Computed values

* ZrLi2Se2S (space group Immm): r2SCAN shifted to the HSE06 gap calculated onset–gap separation (E_onset − E_gap) 0.43 eV, photon energy at which the direct absorption coefficient reaches 10 μm⁻¹ 1.99 eV, α_direct at λ = 589 nm 13 per μm, ideal solar cell efficiency η (thickness L = 0.5 μm, direct absorption) 19.5 %
* cadmium neptunium oxide (CdNpO4) (space group Cmmm): r2SCAN+U nearest-neighbour Np–O distance 1.92 angstrom, nearest-neighbour Cd–O distance 2.25 angstrom
* Ge2SiSe4 (space group P21/c): r2SCAN+rVV10 shifted to the HSE06 gap calculated onset–gap separation (E_onset − E_gap) 0.23 eV, photon energy at which the direct absorption coefficient reaches 10 μm⁻¹ 2.59 eV, α_direct at λ = 589 nm 0.086 per μm, ideal solar cell efficiency η (thickness L = 0.5 μm, direct absorption) 15.4 %
* LaNb2Ir2 (space group I4/mmm): DFT-r2SCAN real part ε1 of the complex permittivity for 633 nm light 8.0, imaginary part of the dielectric function at 633 nm 25
* BaFe2Nb2P6O24 (space group R3): r2SCAN+U nearest-neighbour P–O distance 1.50 angstrom, nearest-neighbour Fe–O distance 1.92 angstrom, nearest-neighbour Nb–O distance 1.94 angstrom, nearest-neighbour Ba–O distance 2.66 angstrom
* Co3FeP4O16 (space group Pm): r2SCAN+U atomic volume 11 A^3/atom
* D-type holmium sesquisulfide: DFT-r2SCAN shear modulus μ 35.5 GPa, tensile modulus 91.8 GPa, Poisson's ratio 0.29, mass density 6.05 g/cm^3, bulk modulus under hydrostatic loading 74.0 GPa, elastic anisotropy index Aᵁ 0.21; vs measured: density = 5.92 g/cm³ (monoclinic)
* LuRu3O9 (space group P21/m): DFT-r2SCAN n(Lu 5d) per atom summed over filled states 1.1, centre of gravity of the occupied Lu 5d states with respect to the top of the valence band -4.38 eV, n(Lu 4f) per atom summed over filled states 14, centre of gravity of the occupied Lu 4f states with respect to the top of the valence band -3.01 eV, n(Ru 4d) per atom summed over filled states 5.6, centre of gravity of the occupied Ru 4d states with respect to the top of the valence band -4.47 eV
* TaNb6Zn intermetallic (space group Pm-3): DFT-r2SCAN atomic volume 18 A^3/atom
* ScPtAu2 intermetallic (space group P4mm): DFT-r2SCAN scandium 3d density of states at the Fermi energy per eV per scandium atom 0.34, platinum 5d density of states at the Fermi energy per eV per platinum atom 0.12, gold 5d density of states at the Fermi energy per eV per gold atom 0.034
* tantalum iron ruthenium germanide (TaFeRuGe) (space group F-43m): DFT-r2SCAN density of states at the Fermi level 0.30 per eV per atom
* yttrium platinum antimonide (YPt7Sb2) (space group I4/mmm): DFT-r2SCAN average partial charge on yttrium by Bader partitioning 1.81 e, average partial charge on platinum by Bader partitioning -0.54 e, average partial charge on antimony by Bader partitioning 0.98 e